Computed values

Crystal	Space group	Functional	Result
HfTi5Sn2O	Cm	SevenNet-0 (machine-learned potential)	wavenumber of the lowest-lying optical phonon at the Brillouin zone centre (negative if imaginary) 52.19 cm^-1
monoclinic CuAg	P2₁/m	HISS	wavenumber of the lowest-lying optical phonon at the Brillouin zone centre (negative if imaginary) 70.94 cm^-1
Co3PtCu3	Imm2	EAM (force field)	wavenumber of the lowest-lying optical phonon at the Brillouin zone centre (negative if imaginary) 53.38 cm^-1
Pb2MgSn2Te5	R-3m	PET-OMat-S (machine-learned potential)	wavenumber of the lowest-lying optical phonon at the Brillouin zone centre (negative if imaginary) 27.47 cm^-1
IrSb	P63mc	PET-MAD-S 1.6 (machine-learned potential)	wavenumber of the lowest-lying optical phonon at the Brillouin zone centre (negative if imaginary) 19.36 cm^-1
orthorhombic BeMg₂Te₃	Cmc2₁	PBEsol	wavenumber of the lowest-lying optical phonon at the Brillouin zone centre (negative if imaginary) 42.41 cm^-1; mean clamped-ion dielectric constant 6.309; photon energy at which the absorption coefficient reaches 10 μm⁻¹ 3.270 eV; R(589 nm) 23.75 %; index of refraction at 589 nm 2.901; imaginary part of the refractive index at 193 nm 2.351
monoclinic Cu₂CdIn₂Se₅	Cm	SevenNet-l3i5 (machine-learned potential)	wavenumber of the lowest-lying optical phonon at the Brillouin zone centre (negative if imaginary) 36.38 cm^-1
orthorhombic TaCoNi₂	Pmmn	SevenNet-l3i5 (machine-learned potential)	wavenumber of the lowest-lying optical phonon at the Brillouin zone centre (negative if imaginary) 88.97 cm^-1
hexagonal Nb₂GaSi	P6₃/mmc	PET-OMAD-S (machine-learned potential)	wavenumber of the lowest-lying optical phonon at the Brillouin zone centre (negative if imaginary) 100.3 cm^-1
trigonal Hf₄Si₂CO	P3̄m1	SOGGA	wavenumber of the lowest-lying optical phonon at the Brillouin zone centre (negative if imaginary) 66.07 cm^-1
cubic IrZn₇	Fm3̄m	PBEsol	wavenumber of the lowest-lying optical phonon at the Brillouin zone centre (negative if imaginary) 97.50 cm^-1
trigonal YV₂O₆	P3̄1m	PET-OMat-S (machine-learned potential)	wavenumber of the lowest-lying optical phonon at the Brillouin zone centre (negative if imaginary) -1266 cm^-1